1. CaCl₆CsMn [C2, no. 5], chlorine-site iodine (site 1 of 3), 1 in 18: EV93 calculated largest Eg near the Fermi energy 1.148 eV, calculated gap between the highest occupied and lowest unoccupied levels 0.519 eV
2. GaO₃Sc [C2/c, no. 15]: HSE12s calculated largest Eg near the Fermi energy 5.761 eV, calculated gap between the highest occupied and lowest unoccupied levels 5.761 eV
3. Hf4S5Se3 [P3m1]: DFT (LDA) calculated largest Eg near the Fermi energy 0.540 eV, calculated gap between the highest occupied and lowest unoccupied levels 0.540 eV
4. La₃O₃Se [R3̄, no. 148], oxygen-site nitrogen, 16.7% N: TASK (remark: doubtful) calculated largest Eg near the Fermi energy 1.801 eV